{"compound": "the gas-phase dissociation MgI(NH2)⁺ → Mg(NH2)⁺ + I", "method": "ωB97M-V//ωB97X-D3(BJ)", "remark": "not checked against measurements", "energy of dissociation at 0 K [eV]": 1.68}
{"compound": "gas-phase dissociation InMe2(CH2tBu)⁻ → InMe2⁻ + CH2tBu", "method": "ωB97M-V//ωB97X-D3(BJ)", "remark": "not checked against measurements", "energy of dissociation at 0 K [eV]": 1.70}
{"compound": "gas-phase dissociation SnMe3(NMe2)⁺ → SnMe3 + NMe2⁺", "method": "ωB97M-V//ωB97X-D3(BJ)", "remark": "not checked against measurements; a ground state's spin is unsure; the ion is taken intact, though it has a lower isomer", "energy of dissociation at 0 K [eV]": 4.54}
{"compound": "gas-phase dissociation InEt2(hmds)⁻ → InEt(hmds) + C2H5⁻", "system": "hmds: bis(trimethylsilyl)amido", "method": "ωB97M-V//ωB97X-D3(BJ)", "remark": "not checked against measurements", "energy of dissociation at 0 K [eV]": 3.40}
{"compound": "SnOF⁻ + F dissociation channel of isolated SnOF2⁻", "method": "ωB97M-V//ωB97X-D3(BJ)", "remark": "not checked against measurements", "energy of dissociation at 0 K [eV]": 3.73}
{"compound": "gas-phase dissociation Mo(allyl)3⁻ → Mo(allyl)2 + allyl⁻", "method": "ωB97M-V//ωB97X-D3(BJ)", "remark": "not checked against measurements; a ground state's spin is unsure", "energy of dissociation at 0 K [eV]": 3.48}
{"compound": "the gas-phase dissociation GeCl2I2⁻ → GeClI2⁻ + Cl", "method": "ωB97M-V//ωB97X-D3(BJ)", "remark": "not checked against measurements", "energy of dissociation at 0 K [eV]": 2.21}
{"compound": "gas-phase dissociation TeCl(NEtMe)⁺ → TeCl + NEtMe⁺ (rearranged)", "method": "ωB97M-V//ωB97X-D3(BJ)", "remark": "not checked against measurements; the ion is at best metastable", "energy of dissociation at 0 K [eV]": -0.67}
{"compound": "the gas-phase dissociation YI2(OH)⁻ → YI2⁻ + OH", "method": "ωB97M-V//ωB97X-D3(BJ)", "remark": "not checked against measurements", "energy of dissociation at 0 K [eV]": 5.06}
{"compound": "the gas-phase dissociation GaCl(OiPr)⁻ → Ga(OiPr) + Cl⁻", "method": "ωB97M-V//ωB97X-D3(BJ)", "remark": "not checked against measurements", "energy of dissociation at 0 K [eV]": 1.29}
{"compound": "gas-phase PF3 elimination from Mo(CO)3(PF3)⁻ yielding Mo(CO)3⁻", "method": "ωB97M-V//ωB97X-D3(BJ)", "remark": "not checked against measurements", "energy of dissociation at 0 K [eV]": 2.06}
{"compound": "ScBr⁺ + O dissociation pathway of isolated ScOBr⁺", "method": "ωB97M-V//ωB97X-D3(BJ)", "remark": "not checked against measurements; unsure, as CCSD(T) disagrees", "energy of dissociation at 0 K [eV]": 3.92}
{"compound": "gas-phase dissociation VCl3(OEt)⁻ → VCl2(OEt)⁻ + Cl", "method": "ωB97M-V//ωB97X-D3(BJ)", "remark": "not checked against measurements", "energy of dissociation at 0 K [eV]": 4.31}
{"compound": "decomposition of gaseous AlH2(NH3)⁻ (loosely associated fragments) into neutral AlH(NH3) and the H⁻ anion", "method": "ωB97M-V//ωB97X-D3(BJ)", "remark": "not checked against measurements", "energy of dissociation at 0 K [eV]": 2.02}
{"compound": "reaction CClI3⁺(g, rearranged) → CClI2⁺(g) + I(g)", "method": "ωB97M-V//ωB97X-D3(BJ)", "remark": "not checked against measurements", "energy of dissociation at 0 K [eV]": 0.09}
{"compound": "gas-phase dissociation Ni(CO)3(CNMe)⁻ → Ni(CO)3 + CNMe⁻ (as loosely held pieces)", "system": "CNMe: methyl isocyanide", "method": "ωB97M-V//ωB97X-D3(BJ)", "remark": "not checked against measurements; the double hybrid and the other functionals disagree; the ion is at best metastable; a dipole-bound anion wouldn't show in this basis", "energy of dissociation at 0 K [eV]": 1.14}